(111)-oriented Ti6In2N surface in Fm-3m, film 9.5 angstroms in thickness by r2SCAN meta-GGA → average nearest-neighbour interatomic distance 2.261 Å, extent of the slab's atomic coordinates along the surface normal 7.901 Å, minimum nearest-neighbour distance 2.039 Å
La2Rh2Zn, (001) film, about 12 Å thick (on the ordered crystal's own axes) by DFT-LDA → density of states N(E) averaged over approximately EF ± 0.2 eV 0.643 states/eV per atom